First-principles data

Crystal  Symmetry  Method  Result
Ba3Sr3Mg3ZnHg2N3  Pmmm  DFT (PBEsol)  density 5.499 g/cm3; average nearest-neighbour interatomic distance 2.615 angstrom; unit-cell parameter a 4.143 angstrom; cell length b 5.483 angstrom; lattice constant c 16.70 angstrom; average distance from Zn to its 8 nearest neighbors 3.403 angstrom
AlInGe2O7  Imma  hybrid DFT (HSE06)  density 6.152 g/cm3; average nearest-neighbour interatomic distance 1.900 angstrom; unit-cell parameter a 6.650 angstrom; cell length b 6.754 angstrom; lattice constant c 9.592 angstrom; average distance from In to its 2 nearest neighbors 2.215 angstrom